DFT results

We ran HSE on substitutional carbon (C_O) with additional hydrogen near the a-SiO2/a-InGaZnO4 heterointerface (4.0 Å into the amorphous InGaZnO4 from interface 1) (remark: one site in one model; includes a wider rearrangement of the stack; an unsure charge correction; the passivant doesn't stay bonded at the defect; not checked against measurements) and found that its binding energy of H relative to a free H atom (positive if bound), Fermi level at the VBM of amorphous InGaZnO4 is 5.51 eV and its hydrogen binding energy (positive when bound, relative to the free atom) for a midgap Fermi level in amorphous InGaZnO4 is 4.20 eV. When C on Si's site with added H near the interface of nitrided SiO2 on the polar faces of 4H-SiC (0.7 Å into the 4H-SiC from interface 1, the Si face, (0001), of 4H-SiC against nitrided SiO2) is calculated with HISS (remark: one site in one model; the passivant doesn't stay bonded at the defect; its depth differs with its charge; not checked against measurements), the binding energy of H relative to a free H atom (positive if bound), charge state +2 before and after binding is 3.84 eV.